First-principles data

## diamond-cubic Ge (space group Fd-3m), interstitial F, at the measured lattice, charge +1, C2 symmetry
RPBE results
average distance between the defect F and its 2 neighbouring Ge atoms in a supercell of 64 lattice sites sampled at a single k-point: 1.950 Å

## amorphous In-Ga-Zn oxide (In:Ga:Zn = 2:3:1), In atom (bonded to 5 O; 3.50 Å from the defect) at interstitial H (charge -1; as H on metal; nearest metals Ga at 1.6 Å, In at 2.2 Å, Ga at 3.0 Å, Zn at 3.0 Å and Ga at 3.3 Å)
LAK on r2SCAN geometries results
remark: such values missed their lab check, which had only other elements; a learned potential made the glass; usually not the lowest form at this charge; includes a lasting rearrangement of the glass
QCC C_Q for In-115: 156 MHz

## lithium niobate (LiNbO₃) (space group R3c), LiNbO3-type structure, in tension along [0001], other stresses relaxed
DFT (r2SCAN) results
remark: past the first instability in r2SCAN
d(Li–O) of the most stretched bond at tensile strain ε = 27.5%: 2.909 Å

## a-InGaZnO (In:Ga:Zn = 5:1:6), Zn atom (bonded to 4 O; 2.41 Å from the defect) at an O vacancy (charge +2; the missing O was bonded to 1 In, 1 Ga and 1 Zn; nearest metals Zn at 2.4 Å, Ga at 2.7 Å, In at 2.8 Å, Zn at 3.2 Å and Zn at 3.3 Å)
LAK on r2SCAN geometries results
remark: such values missed their lab check; a learned potential made the glass
C_Q (e²qQ/h) of ⁶⁷Zn: -24.3 MHz

## Mo on Te's site in free-standing monolayer 2H-MoTe2
r2SCAN+rVV10 + spin-orbit coupling results
remark: such values missed their lab check
(2+/+) charge transition level above the VBM: -0.61 eV
(2+/+) charge transition level below the CBM: 1.65 eV
vacuum-aligned ε(+2/+1): -5.56 eV
(+/0) charge transition level above the VBM: 0.04 eV
(+/0) charge transition level below the CBM: 1.00 eV
vacuum-aligned ε(+1/0): -4.91 eV

## S-substitutional Al in freestanding ML 2H-WS₂
r2SCAN+rVV10 results
equilibrium charge state at midgap: 0.00 e

## bare C54-TiSi2(001), surface Si atom (bonded to 2 Si and 4 Ti, and to Si of the adsorbate; 0.1 Å above the adsorbate-free surface's top heavy atom) beside reacted SiHCl3 (split into Cl2HSi (on Si and Ti) and Cl (on Ti)), coverage 0.64 per nm²
RPBE ΔSCF on r2SCAN+rVV10 geometries results
remark: its lab check passed, but had no case like this; the thin slab distorts; the surface is metastable, as it has a lower form; other products may be lower
Si 2p3/2 BE (vs. EF, one-point calibration to experiment): 99.47 eV
binding energy offset of the silicon 2p3/2 photoemission peak from the substrate's own peak: 0.39 eV

## amorphous SiCN:H dielectric whose H atomic fraction is 39% (represented by Si₃₆N₂₂C₂₈H₅₄), reaction Si-H + H2 → Si-H + H2 of one molecule with one Si-H bond, at one 1.49 Å bond picked for a low transition state, with the attacked Si bonded to 1 H, 2 N and 1 C, and the leaving H to 1 Si
rev-vdW-DF2 on r2SCAN+rVV10 geometries results
remark: barely checked against measurements; the glass is a bond-switching model; other bonds change too; probably about 0.2 eV too low, to judge by coupled cluster on molecules
energy of the activated complex relative to the free gas and the bare glass: 2.23 eV
E_act with respect to the molecule's most favorable state next to the bond: 2.37 eV

## isolated neutral B–Sc atom pair, lowest electronic state found, relative to the separate atoms
scalar-relativistic CCSD(T) results
remark: not checked against measurements
E_int at R = 0.35 Å: 715.2 eV
E_int at R = 0.4 Å: 513.5 eV
E_int at R = 0.45 Å: 381.8 eV
E_int at R = 0.5 Å: 291.7 eV
E_int at R = 0.6 Å: 176.4 eV
E_int at R = 0.7 Å: 105.0 eV

## the gas-phase reaction SbH2Br → SbH2 + Br
a collision-limit estimate on ωB97M-V//PBE0-D3(BJ) results
remark: not checked against measurements
common logarithm of an upper bound on the high-pressure-limit rate constant in s⁻¹ at 200 °C: -12.2
common logarithm of an upper bound on the high-pressure-limit rate constant in s⁻¹ at 300 °C: -7.3
common logarithm of an upper bound on the high-pressure-limit rate constant in s⁻¹ at 400 °C: -3.9

## HCl on the bare, symmetric-dimer (2×1)-reconstructed diamond(100) surface, coverage 0.99 per nm², reacted: split into Cl (on C) and H (on C), 1 Cl-H bond opened
HSE06-D3//r2SCAN+rVV10 results
remark: the same calculation in r2SCAN+rVV10 missed its lab check; other products may be lower
reaction energy for chemisorption from the gas, with reaction at the surface (negative = exothermic): -2.79 eV

## reaction Ni(acac)2* → Ni(acac)* + acac* on Al/Ni-terminated NiAl(110) precovered with 2.4 CH3 per nm², 1.64 nm² cell, acac: acetylacetonate
harmonic transition-state theory on RPBE//rev-vdW-DF2 results
remark: only an estimate, as no saddle converged; may be too fast, as any rise to the separated fragments isn't counted; the reactant is unbound in this method, so this means little
log10 of the forward rate constant in s⁻¹ at 200 °C: 2.0
log10 of the forward rate constant in s⁻¹ at 300 °C: 3.9
log10 of the forward rate constant in s⁻¹ at 400 °C: 5.2